Simulation summary

Experimentally, PtS2 (P-3m1) has a density of 7.66 g/cm³ (298 K). According to r2SCAN+D3(BJ), platinum disulfide (No. 186) has a lattice constant a of 3.537 Å, a lattice constant c of 10.61 Å, a density of 7.493 g/cm³, a mean distance to the nearest neighbour of 2.385 Å and a mean spacing of the layers of 5.302 Å. At the mBEEF level, a (110)-oriented film of MgY2Sc (approximately 7 Å thick, with Al on the outermost Mg sites) shows a work function of 3.1 eV. At the DFT-LDA level, substitutional Bi on the Si site in dizirconium silicide (No. 140) (1 out of 8) shows a density of states within about 0.4 eV of the Fermi level of 0.565 states/eV per atom. At the rev-vdW-DF2 level, W2ZrMoS8 (No. 25) shows a volume of 19 Å³ per atom. According to GGA-PBEsol, Nb2CoAl3 (No. 194) has a density of states within about 0.4 eV of the Fermi level of 0.682 states/eV per atom. According to HSE06 hybrid DFT, substitutional vanadium on the Sn site in SrAg2SnS3Se (No. 1) (1 out of 4) (remark: doubtful) has a calculated widest gap near the Fermi level of 0.778 eV. According to r2SCAN meta-GGA, the (10-10) surface of Nb3V3Pt2 (R32) (8.1 Å film) has a work function of 4.1 eV. At the DFT-LDA level, HfNbNi2Si4 (No. 99) (remark: doubtful) shows a largest spin moment on one atom of 0.000 μB.